Calculated properties

According to HSE06, Va_Sn–Va_O in rutile tin dioxide (space group P42/mnm, no. 136) (remark: v_O–v_Sn(+2) can rearrange into a lower defect; the host may rearrange around v_O–v_Sn(+2); a lower state of v_O–v_Sn(+2) may be missing; v_O–v_Sn can rearrange into a lower defect; v_Sn(0) can rearrange into a lower defect; the host may rearrange around v_Sn(0); v_Sn can rearrange into a lower defect) has a complex binding energy (energy cost of separating the pair) for Va_O[+2] + Va_Sn[0] → (Va_O-Va_Sn)[+2] of 2.17 eV.

According to r2SCAN, F_i–La_Zr in monoclinic zirconium dioxide (space group P21/c, no. 14) (remark: the host may rearrange around La_Zr–F_i(0); the host may rearrange around F_i(0); F_i can rearrange into a lower defect) has a complex binding energy (energy cost of separating the pair) for La_Zr[0] + F_i[0] → (La_Zr-F_i)[0] of 2.03 eV.

According to r2SCAN, O_i–P_Si in β-silicon nitride (remark: the host may rearrange around P_Si–O_i(-3); the host may rearrange around O_i(-2)) has a complex binding energy (energy cost of separating the pair) for P_Si[−1] + O_i[−2] → (P_Si-O_i)[−3] of 0.09 eV.

At the r2SCAN level, Va_B–Si_B in c-boron nitride (remark: v_B(-3) may not be converged) shows a complex binding energy (energy cost of separating the pair) for Si_B[+1] + Va_B[−3] → (Si_B-Va_B)[−2] of 2.58 eV.

According to HSE06, Sr_La–Si_La in hexagonal lanthana (remark: the host may rearrange around Si_La–Sr_La(+2); the host may rearrange around Sr_La(+1)) has a complex binding energy (energy cost of separating the pair) for Fermi level at the host's own trapped hole's level of 0.84 eV.

According to HSE06, W_Hf–Si_Hf in monoclinic hafnia (space group P21/c, no. 14) (remark: some electrons of Si_Hf(-2) may be the host's own; some electrons of W_Hf(-3) may be the host's own) has a complex binding energy (energy cost of separating the pair) for E_F at the CBM of -0.74 eV.

According to PBE0, Cu_i–Ga_Si in α-quartz silica (space group P3221, no. 154) (remark: the host may rearrange around Ga_Si–Cu_i(-2); the host may rearrange around Cu_i(-1)) has a complex binding energy (energy cost of separating the pair) for Ga_Si[−1] + Cu_i[−1] → (Ga_Si-Cu_i)[−2] of -0.23 eV.

According to PBE0, W_In–N_O in InGaZnO4 (IGZO) (space group P2/m, no. 10) (an ordered alloy) has a complex binding energy (energy cost of separating the pair) for N_O[0] + W_In[+2] → (N_O-W_In)[+2] of 1.67 eV and a complex binding energy (energy cost of separating the pair) for N_O[−1] + W_In[+2] → (N_O-W_In)[+1] of 1.36 eV.

According to HSE06, S on Si's site next to interstitial O in diamond cubic Si (space group Fd-3m) has a complex binding energy (energy cost of separating the pair) for S_Si[+2] + O_i[0] → (S_Si-O_i)[+2] of 0.43 eV, a complex binding energy (energy cost of separating the pair) for S_Si[+1] + O_i[0] → (S_Si-O_i)[+1] of 0.48 eV and a complex binding energy (energy cost of separating the pair) for S_Si[0] + O_i[0] → (S_Si-O_i)[0] of 0.58 eV.

According to HSE06, Si_Ga–C_O in beta-gallium(III) oxide has a complex binding energy (energy cost of separating the pair) for C_O[0] + Si_Ga[+1] → (C_O-Si_Ga)[+1] of -0.15 eV, a complex binding energy (energy cost of separating the pair) for C_O[−1] + Si_Ga[+1] → (C_O-Si_Ga)[0] of 0.53 eV and a complex binding energy (energy cost of separating the pair) for C_O[−2] + Si_Ga[+1] → (C_O-Si_Ga)[−1] of 0.90 eV.

At the r2SCAN level, Y_Hf–Ga_Hf in HfZrO4 (HZO) (space group Pc, no. 7) (an ordered alloy) shows a complex binding energy (energy cost of separating the pair) for Ga_Hf[0] + Y_Hf[−1] → (Ga_Hf-Y_Hf)[−1] of 0.18 eV and a complex binding energy (energy cost of separating the pair) for Ga_Hf[−1] + Y_Hf[−1] → (Ga_Hf-Y_Hf)[−2] of -0.05 eV.

At the HSE06 level, Va_Ga–C_N in wurtzite gallium nitride (space group P63mc, no. 186) (remark: C_N–v_Ga(+2) can rearrange into a lower defect; C_N–v_Ga can rearrange into a lower defect) shows a complex binding energy (energy cost of separating the pair) for E_F at midgap of 1.96 eV.

At the HSE06 level, Zr on Sc's site next to interstitial H in cubic Sc2O3 (space group Ia-3) shows a complex binding energy (energy cost of separating the pair) for Fermi level at the host's own trapped hole's level of -0.21 eV, a complex binding energy (energy cost of separating the pair) for E_F at midgap of -0.21 eV, a complex binding energy (energy cost of separating the pair) for E_F at the CBM of -0.06 eV and a complex binding energy (energy cost of separating the pair) for neutral defects of 3.52 eV.

According to HSE06, Mg on Si's site next to interstitial C in 4H-SiC (space group P63mc) (remark: Mg_Si–C_i can rearrange into a lower defect) has a complex binding energy (energy cost of separating the pair) for Mg_Si[−1] + C_i[+2] → (Mg_Si-C_i)[+1] of 2.57 eV, a complex binding energy (energy cost of separating the pair) for Mg_Si[−1] + C_i[+1] → (Mg_Si-C_i)[0] of 2.63 eV, a complex binding energy (energy cost of separating the pair) for Mg_Si[−2] + C_i[+1] → (Mg_Si-C_i)[−1] of 1.91 eV and a complex binding energy (energy cost of separating the pair) for Mg_Si[−2] + C_i[0] → (Mg_Si-C_i)[−2] of 0.96 eV.

According to HSE06, Mg on Al's site next to a vacancy of Al in wurtzite AlN (space group P63mc) (remark: Mg_Al–v_Al can rearrange into a lower defect; v_Al can rearrange into a lower defect) has a complex binding energy (energy cost of separating the pair) for E_F at midgap of -0.69 eV and a complex binding energy (energy cost of separating the pair) for neutral defects of 0.83 eV.

At the PBE0 level, La on Hf's site next to Y on Hf's site in HfSiO4 (space group I41/amd) shows a complex binding energy (energy cost of separating the pair) for La_Hf[+1] + Y_Hf[−1] → (La_Hf-Y_Hf)[0] of 0.19 eV, a complex binding energy (energy cost of separating the pair) for La_Hf[0] + Y_Hf[−1] → (La_Hf-Y_Hf)[−1] of 0.02 eV and a complex binding energy (energy cost of separating the pair) for La_Hf[−1] + Y_Hf[−1] → (La_Hf-Y_Hf)[−2] of -0.31 eV.